Simulation summary

compound & symmetry & system & theory & remark & (001) out-of-plane strain [%] \\
\hline
ZrSe$_2$Br$_2$ & C2/m & -2.4% isotropic strain within the (001) plane & HSE06+D3 & doubtful: the result may have an error that comes from the set-up or the analysis & 1.524 \\
ordered In$_{0.25}$Ga$_{0.25}$Al$_{0.5}$N & I-4 & -1.5% isotropic strain within the (001) plane & DFT (r2SCAN) & - & 1.675 \\
tantalum nitride (TaN) & I4$_1$md & +0.8% isotropic strain within the (001) plane & DFT (r2SCAN) & - & -0.354 \\
GaAl4N2P3 & I-4m2 & -1.6% biaxial strain in the (001) plane & DFT (r2SCAN) & - & 1.879 \\